Computed values

[EAM (force field)] Ag6 Al1 (I4/mmm), (001)-oriented surface, 13.5 Å thick: surface formation energy = 1.0 J/m^2
[r²SCAN+SOC] Ru5Ir (P-62m), (10-10) surface, 8.1 Å film: surface formation energy = 3.6 J/m^2
[r2SCAN] Ba1 Bi1 In3 (I4mm), (100)-oriented surface, 7.3 Å thick (remark: doubtful: the cells may differ in a second way, such as a distortion that only some of them made, so their differences needn't come from the stated change): surface formation energy = 0.4 J/m^2
[LDA] N5 Nb1 Y4 (I4), (110)-oriented surface, 10.6 Å thick (remark: doubtful: it includes the strain energy of another functional's geometry): surface formation energy = 2.1 J/m^2
[PET-MAD-S 1.6 (machine-learned potential)] Rh1 Si2 Y2 (C2/m), (010)-oriented surface, 6.3 Å thick: surface formation energy = 1.8 J/m^2
[r2SCAN] CaIr2GaSi (P4/nmm), (100) surface, 8.2 Å film: surface formation energy = 1.6 J/m^2
[r²SCAN+SOC] Bi2 Mg1 Sn1 (I-42d), (110)-oriented surface, 14.2 Å thick (remark: doubtful: it includes the strain energy of another functional's geometry): surface formation energy = 0.4 J/m^2
[r2SCAN] rutile chromium dioxide (P42/mnm), (100)-oriented surface, 11.0 Å thick: surface formation energy = 1.3 J/m^2
[PBEsol] Sc3RhAl3Si2 (P-62m), (10-10) surface, 5.7 Å film: surface formation energy = 1.7 J/m^2
[mBEEF] strontium phosphide (P-3m1), (10-10)-oriented surface, 8.8 Å thick (remark: doubtful: it includes the strain energy of another functional's geometry): surface formation energy = 1.1 J/m^2
[r²SCAN+rVV10] Ca1 Mg6 Y2 (P6/mmm), (11-20)-oriented surface, 13.5 Å thick (remark: doubtful: it includes the strain energy of another functional's geometry): surface formation energy = 1.0 J/m^2
[WC] As2 Cr1 La1 (R-3m), (11-20)-oriented surface, 4.0 Å thick (remark: doubtful: it includes the strain energy of another functional's geometry): surface formation energy = 1.1 J/m^2
[PET-OMat-S (machine-learned potential)] YSc2Ni3 (P4/mmm), (110) surface, 4.5 Å film: surface formation energy = 1.0 J/m^2
[r2SCAN] Au2 Si1 Te4 (I-42m), (101)-oriented surface, 15.6 Å thick: surface formation energy = 0.2 J/m^2
[HSE06] Ru1 V3 Zr2 (P63/mmc), (10-10)-oriented surface, 4.5 Å thick (remark: doubtful: it includes the strain energy of another functional's geometry): surface formation energy = 2.3 J/m^2
[EAM (force field)] W3Mo2 (R-3m), (0001) surface, 4.5 Å film: surface formation energy = 3.3 J/m^2
[optB86b-vdW] Ca1 Mn1 Sb2 (P4/nmm), (101)-oriented surface, 11.9 Å thick (remark: not the ground state; doubtful: it includes the strain energy of another functional's geometry): surface formation energy = 0.8 J/m^2
[r2SCAN] ordered MgSe0.5Te0.5 (I-42d), (110)-oriented surface, 13.1 Å thick: surface formation energy = 0.4 J/m^2
[r2SCAN] Pt1 Sr2 Zn1 (Amm2), (010)-oriented surface, 8.9 Å thick: surface formation energy = 0.6 J/m^2
[WC] Pt8PdAl2 (C2/m), (100) surface, 13.3 Å film (remark: doubtful: it includes the strain energy of another functional's geometry): surface formation energy = 2.1 J/m^2
[r2SCAN] Cu2 Hf1 Sc3 (P4mm), (110)-oriented surface, 9.0 Å thick (remark: doubtful): surface formation energy = 1.3 J/m^2
[PET-OMat-S (machine-learned potential)] Ba4Sr2Ca3 (C2/m), (010) surface, 9.3 Å film: surface formation energy = 0.3 J/m^2
[PBEsol] Ac2 Cu2 O5 (C2/m), (001)-oriented surface, 9.8 Å thick: surface formation energy = 1.4 J/m^2
[HSEsol] Rh1 Ti2 (I4/mmm), (001)-oriented surface, 4.8 Å thick (remark: doubtful: it includes the strain energy of another functional's geometry): surface formation energy = 3.1 J/m^2